Simulation summary

K4AuOBr (Cmcm) by r2SCAN+rVV10 -> average volume per atom 31 Å3/atom
C8H18N2NiP2S2 (P2_1/c) by r2SCAN+rVV10 -> average volume per atom 10 Å3/atom
LaScCo10 (Pmmm) by DFT (r2SCAN) -> average volume per atom 14 Å3/atom
Y4AlS3 (Cmmm) by DFT (r2SCAN) -> average volume per atom 23 Å3/atom
Tl6MgCl8 (Fm-3m) by r2SCAN+rVV10 -> average volume per atom 33 Å3/atom
CaCrCoP2 (I-4m2) by DFT (r2SCAN) -> average volume per atom 16 Å3/atom
Ba3Zn4Ga2 (C2/m) by DFT (r2SCAN) -> average volume per atom 28 Å3/atom
Rb3Ce3ZrSe8 (R-3m) by r2SCAN+rVV10 -> average volume per atom 34 Å3/atom